Simulation summary

[RPBE//r2SCAN+rVV10] amorphous InGaZnO₄ with 6.9×10¹⁴ OH/cm², reaction O-H* + O-Zr(C5H5)(NMe2)2* → (O)2Zr(C5H5)(NMe2)* + HNMe2 (later ligand exchange; following O-H* + ZrCp(NMe2)3 → O-Zr(C5H5)(NMe2)2* + HNMe2; the grafted Zr is bonded to two O of the surface), surface cell area 1.16 nm² (remark: r2SCAN+rVV10 missed its lab check on barriers; a higher saddle may lie on the way; may be largely strain; one patch of a glass that a learned potential made; the path ends above the lowest product, and the step's own rise may be far lower): ΔE‡_overall, largest rise from any state to a subsequent one, desorption step included = 1.32 eV
[optB88-vdW//rev-vdW-DF2] reaction Ru(cod)(CO)3* → Ru(cod)(CO)2* + CO* on Ru(0001) precovered with 10.1 H per nm², 1.59 nm² cell, cod: 1,5-cyclooctadiene (remark: the same calculation in rev-vdW-DF2 missed its lab check on clean surfaces' barriers; the search may have missed a lower arrangement of the layer; the clean surface's value is doubtful): transition-state destabilization relative to the clean surface, both energies referenced to the gas (positive = less stable) = 0.74 eV
[harmonic transition-state theory on optB88-vdW//rev-vdW-DF2] reaction MoH2(EtCp)2* → MoH(EtCp)2* + H* on Mo(110) precovered with 9.1 O per nm², 1.75 nm² surface supercell (remark: the same calculation in rev-vdW-DF2 missed its lab check on clean surfaces' barriers; may be too fast, as any rise to the separated fragments isn't counted): log10(reaction probability per collision from the gas) at 300 °C, site blocking by the layer ignored = 0.0
[r2SCAN+rVV10] α-cristobalite SiO2(101) with 4.9 single silanols per nm², band of the bend of OH bonded to Hf and Si (one mode per cell) at the reacting site after the step Hf-O-H* + HfCl4 → Hf-O-HfCl3* + HCl (earlier: HfCl4 binds at O-H and loses Cl as HCl, then H2O replaces the grafted group's Cl with OH, releasing HCl (three times)), 1.6 nm² cell (remark: not checked against measurements; the product may have lower forms): IR intensity per cell from the dynamic dipole normal to the surface = 150 km/mol
[HSE06-D3(BJ) on r2SCAN+rVV10 geometries] bilayer of PtSSe (Se-Pt-S from the bottom) on H-MoTe2 midway between AbA BaC and AbA CbA stacking, registry given bottom first, anions in caps, strained to a shared lattice constant a (remark: not checked against measurements): electrostatic potential step Δφ across the slab (vacuum above minus below) = -849.8 mV
[HSE06 on r2SCAN geometries] amorphous In-Ga oxide (In:Ga = 1:5), In atom (bonded to 6 O; 2.67 Å from the defect) at interstitial H (charge -1; as a hydroxyl; nearest metals Ga at 2.2 Å, Ga at 2.4 Å, In at 2.7 Å, In at 3.0 Å and Ga at 3.2 Å) (remark: such values missed their lab check, which had only other elements; a learned potential made the glass; metals trap two of the electrons, and in HSE06 such forms are almost never as stable as charge +1; includes a lasting rearrangement of the glass): ¹¹⁵In quadrupolar coupling constant C_Q = 182 MHz
[DD-PBE0 on HSE06 geometries] C (space group Fd-3m), Ni on C's site, charge +1, spin 1/2, about C2v symmetry, nucleus: C with 4 C at 1.52 to 1.55 Å, 3.91 Å from the atom with the most spin, mean of 2 alike: carbon-13 contact hyperfine coupling = 22.9 MHz, b(¹³C) (where A∥ = a + 2b) = 4.01 MHz, Voronoi spin population of the atom = 0.029 electrons
[transition-state theory on HSE06-D3(BJ)//r2SCAN+rVV10] adsorbate-free Si(001)-(2 × 1), reaction GeH3C4H9(g) → GeH2C4H9* + H* (dissociative adsorption) at neighbouring atoms of two dimers in one row (bare Si and bare Si), 2.36 nm² surface cell (remark: r2SCAN+rVV10 missed its lab check on barriers; a state with two lone dangling bonds may have a lower, spin-polarized form): log10 k for the surface reaction of the adsorbed reactant (k in s⁻¹, 400 °C) = 9.1, log10 k for the surface reaction of the adsorbed reactant (k in s⁻¹, 600 °C) = 9.9, log10 k for the surface reaction of the adsorbed reactant (k in s⁻¹, 800 °C) = 10.4, log10 k for the surface reaction of the adsorbed reactant (k in s⁻¹, 1000 °C) = 10.7